Computed values

r2SCAN and r2SCAN+rVV10 run on monoclinic Ba3Sb2S7 (space group C2/c, #15) finished: electronic permittivity = 5.37, ionic permittivity = 5.86, refractive index = 2.32, birefringence = 0.033, reflectance below the gap = 0.158, electronic polarisability = 49.1 Å³ per formula unit